Computed values

## AlNbC2 (space group R-3m), (11-20) surface, 6.2 Å film
mBEEF results
remark: doubtful: the gap is so narrow that the bands may be crossed or inverted
theoretical band gap Eg: 0.05 eV

## Cd4S3Se (space group C2/m), (010) surface, 9.6 Å film
HSE results
remark: doubtful
theoretical band gap Eg: 0.21 eV

## IrS4Sn (space group C2/m), sheet, 1-layer slab
HSE06+D3(BJ) results
theoretical band gap Eg: 0.00 eV

## Mo3NbW (110) (space group I4mm), 8.9 Å thick film
r2SCAN+SOC results
theoretical band gap Eg: 0.00 eV

## AgAl3Cu (110) (space group I4mm), 4.0 Å thick film
mBEEF results
theoretical band gap Eg: 0.00 eV

## Rh3Ru3Ta2 (space group Pm)
HSE results
theoretical band gap Eg: 0.00 eV

## Pb5S3SnTe3 (space group Cm)
HSE results
theoretical band gap Eg: 0.92 eV

## Sc5In2Al (space group I4/mmm), (100) surface, 6.7 Å film
DFT-LDA results
theoretical band gap Eg: 0.00 eV

## GaO3V (10-10) (space group P63/mmc), 8.2 Å thick film
HSE results
theoretical band gap Eg: 2.72 eV

## F6KPt, (11-20) film, roughly 7 Å in thickness, outermost F sites occupied by Cl
HSE results
theoretical band gap Eg: 0.00 eV

## Cd3S4Se2Zn3 (space group P1)
HSE results
theoretical band gap Eg: 2.17 eV

## MgScHf (space group P4/nmm), (100) surface, 6.3 Å film
BEEF-vdW results
theoretical band gap Eg: 0.00 eV

## Ce2Ni2Sn (space group Immm)
r²SCAN results
theoretical band gap Eg: 0.00 eV

## Cu2O (space group P43212)
HSE results
theoretical band gap Eg: 1.16 eV
measured: Cu2O (phase not stated): band gap 2.0 eV (direct, p-type, approximate value)

## Nb2Ta8Zr, (001) film, thickness ≈ 7 Å, indices referred to the ordered cell, V substituted for the outermost Ta
HISS results
theoretical band gap Eg: 0.00 eV

## RbTlZn2Sb2 (space group P-3m1), (11-20) surface, 9.0 Å film
GGA-PBEsol results
theoretical band gap Eg: 0.59 eV